Simulation summary

| compound | space group | system | method | result |
|---|---|---|---|---|
| HfNbInC | #164 | - | PBEsol | electronic density of states near the Fermi level (within about 0.2 eV) 0.272 states/eV per atom; modulus of rigidity (Hill average) 106.0 GPa; VRH Young's modulus 259.5 GPa; second-order elastic constant C11 308.8 GPa; second-order elastic constant C12 79.40 GPa; second-order elastic constant C13 89.72 GPa |
| rock salt hafnium monocarbide | #225 | uniaxial [110] strain of +1% | r2SCAN | electronic density of states near the Fermi level (within about 0.2 eV) 0.122 states/eV per atom; directionally averaged bare plasma frequency 3.704 eV; ⟨ρλ⟩ (orientational average) 27.47 10⁻¹⁶ Ω m²; energy difference ΔE with respect to the unstrained lattice 1.724 meV atom⁻¹; uniaxial stress σ (positive in tension) 4.479 GPa |